First-principles data

- LaTaON2 [Pna21], (010) surface: r²SCAN ionisation energy 4.95 eV
- Ti3P-type Nb3Si [P42/n]: PBEsol+DMFT at 600 K with a fixed double counting DMFT magnetic-ion character of the band-edge states (lesser of the two edge values, 0 if there is no gap or a broad band defines it) 0.00 %